crystal	space group	system	method	remark	result
cubic intermetallic Au4Al	P213, cubic	r²SCAN geometry	HSE06 + Boltzmann transport with a constant mean free path	not checked against measurements	orbital MR (B ⊥ I, Bλ = 100 T nm, three-axis average) 3.8 %; orbital MR (B ⊥ I, Bλ = 1000 T nm, three-axis average) 94 %; longitudinal orbital magnetoresistance Δρ/ρ at Bℓ = 100 T nm, averaged over three axes 1.9 %; longitudinal orbital magnetoresistance Δρ/ρ at Bℓ = 1000 T nm, averaged over three axes 27 %
gas-phase dissociative ionization e⁻ + BMe(NH2) → B(NH2) + CH3⁺ + 2 e⁻	-	-	ωB97M-V//ωB97X-D3(BJ)	not checked against measurements	thermodynamic threshold (T = 0 K) 12.58 eV
Al(CH2CHCH2)(CH3)* dissociation into Al(CH2CHCH2)* and CH3* on the Al/Co-terminated CoAl(110) surface	-	-	rev-vdW-DF2	this method puts whole depositions too far uphill	energy of reaction with all species adsorbed separately 0.14 eV
an isolated pair of neutral Zr and Ru atoms	-	lowest electronic state found, relative to the separate atoms	scalar-relativistic LDA	not checked against measurements	interaction energy ΔE_int at 0.7 Å 851.4 eV; interaction energy ΔE_int at 0.8 Å 508.2 eV; interaction energy ΔE_int at 0.9 Å 297.8 eV; interaction energy ΔE_int at 1 Å 173.6 eV; interaction energy ΔE_int at 1.1 Å 100.6 eV; interaction energy ΔE_int at 1.2 Å 56.72 eV
InCl3 on bare CoSi2(111) terminated by a Si-Co-Si trilayer	-	coverage 0.91 per nm², reacted: split into InCl2 (on Co and Si) and Cl (on Co and Si), 1 In-Cl bond opened	r2SCAN+rVV10	not checked against measurements; counts from the monomer, though the vapour can be largely dimers; other products may be lower	E_ads for reactive adsorption from the gas phase (negative if exothermic) -2.90 eV
a-InGaZnO (In:Ga:Zn = 2:1:1)	-	In atom (with a share of the trapped electrons; neighbours O at 2.12, 2.12, 2.13 and 2.58 Å; nearest metal In at 2.73 Å; 4.97 Å from the defect) at interstitial H (charge -1; as a hydroxyl; nearest metals In at 2.7 Å, In at 2.8 Å, In at 2.9 Å, Ga at 2.9 Å and Ga at 2.9 Å)	r2SCAN	not checked against measurements; a learned potential made the glass; metals trap two of the electrons, and in HSE06 such forms are almost never as stable as charge +1; includes a lasting rearrangement of the glass; without the cell's charged background, about 0.2 eV higher per unit of positive charge; with the core hole its sign may differ	In 1s BE shift (initial state only) vs. mean In BE of the defect-free film 0.14 eV; In 1s binding energy shift without final-state effects, relative to the same atom in the absence of the defect -0.16 eV
Si-doped GaAs (F-43m, 6.25% of Ga sites substituted, 1.4×10²¹ cm⁻³)	-	neutral dopants arranged periodically, fixed undoped r2SCAN cell, without spin-orbit interaction	r2SCAN	the same calculation in HSE06 missed its lab check	calculated ΔE_g (undoped host, same electron density, jellium background) -0.008 eV
a C dangling bond (backed by three Si) near the interface of SiO2 on the polar faces of 4H-SiC (model 4)	-	0.8 Å into the 4H-SiC from interface 2, the C face, (000-1), of 4H-SiC against SiO2, total charge 0, reaction: C• + H2 → C-H + H	LC-ωPBE	one path at one site in one model; the same calculation in HSE06 missed its lab check	energy of the initial state with respect to the neutral dangling bond plus free H2 0.34 eV; TS energy referenced to the separated reactants, neutral dangling bond and gas-phase H2 0.98 eV; energy of the final state with respect to the neutral dangling bond plus free H2 0.23 eV; ΔE(∞), reactants and products each at infinite separation 0.04 eV